Computed values

O vacancy with added H and OH near the interface of SiO2 on the polar faces of 4H-SiC, 0.7 Å into the amorphous SiO2 from interface 2, the C face, (000-1), of 4H-SiC against SiO2 | HSE06 (remark: one site in one model; shallow levels aren't counted; a lower structure may be missing; its depth differs with its charge) | charge state of lowest formation energy for EF from Ev to Ec of 4H-SiC 0.00 e